Computed values

Tc on Si's site in β-Si3N4 in P63/m (in its lowest form at each charge) was studied in DD-r2SCAN (remark: the supercell may bias an open shell's anisotropy; not checked against measurements), where its formation energy sensitivity to equibiaxial tensile strain in the (001) plane for the defect with charge 0, ∂E_form/∂ε equals -135 meV/%, its minimum ∂E_form/∂ε over orientations, uniaxial tension along [100] with lateral relaxation, charge state 0 equals -93 meV/% and its highest slope of formation energy vs. tensile strain among defect orientations, uniaxial stress along [100], charge 0 equals 8 meV/%.
Within rev-vdW-DF2//PBE0-D3(BJ), the gas-phase reaction Al(CH3CH(CH3)O)(N(CH3)2)2 → Al(N(CH3)2)2(CH3CHO) + CH3 (remark: not checked against measurements) is found to have a reaction enthalpy at 298 K of 343.2 kJ mol⁻¹.
An O atom (bonded to 3 In and 2 Zn at 2.10 to 2.30 Å) in In-Zn-O in the amorphous phase (In:Zn at. ratio 1:2) (defect-free, quenched sample 2) was studied in LAK on r2SCAN geometries (remark: such values missed their lab check; a learned potential made the glass), where its nuclear quadrupole coupling constant C_Q of ¹⁷O equals -1.80 MHz.
a silicon vacancy (V_Si) in the vicinity of the Si(110)-SiO2 interface (8.6 Å into the Si from interface 1, at a site bonded to 4 Si) was studied in r²SCAN (remark: one site in one model; the same calculation in HSE06 missed its lab check), where its effective correlation energy U_eff at charge state +1 equals 0.27 eV, its effective correlation energy U_eff at charge state 0 equals 0.52 eV, its effective correlation energy U_eff at charge state -1 equals 0.21 eV and its effective correlation energy U_eff at charge state -2 equals 0.66 eV.
Within r²SCAN, ReHfSi in P-62m (r2SCAN structure) is found to have an average Fermi velocity of 4.13 ×10⁵ m/s.
Within RPBE, 6-atom Ru cluster on the Ag(111) surface (lowest form found, unreacted with the surface) (remark: the same calculation in r2SCAN+rVV10 missed its lab check) is found to have an E_b = [n E_adatom/slab − E_cluster/slab − (n − 1) E_slab]/n of 2.09 eV, an E_form per atom (vs. bulk metal) of 1.93 eV, a binding energy per atom relative to free atoms (positive = bound) of 4.05 eV, a reaction energy for dissociation into adsorbed fragments of 4 and 2 atoms of 3.42 eV and a reaction energy for dissociation into adsorbed fragments of 3 and 3 atoms of 3.87 eV.
Within harmonic transition-state theory on optB88-vdW//rev-vdW-DF2, the surface reaction SiH2OC(CH3)(CHC(CH3)(O))(ads) → SiHOC(CH3)(CHC(CH3)(O))(ads) + H(ads) on PtSi(011) with Si termination (b < a < c setting) (remark: the same calculation in rev-vdW-DF2 missed its lab check on barriers; an earlier saddle may be higher; no saddle was found on the path) is found to have a log10 of the forward rate coefficient in s⁻¹ at 200 °C of 12.9, a log10 of the forward rate coefficient in s⁻¹ at 300 °C of 13.0, a log10 of the forward rate coefficient in s⁻¹ at 400 °C of 13.1 and a log10 k_b (s⁻¹ per site, unit coverages) at 300 °C of 9.1.
A substitutional Mo dopant in c-Si (neutral, 2 unpaired electrons) was studied in r2SCAN + T-matrix and Boltzmann transport (remark: this method missed its lab check; leaves out scattering by the defect's spin or reorientation), where its concentration of defects at which the phonon thermal conductivity at 300 K falls by 10% equals 3.3e+18 per cm³ and its concentration of defects at which the phonon thermal conductivity at 300 K falls by 50% equals 6.9e+19 per cm³.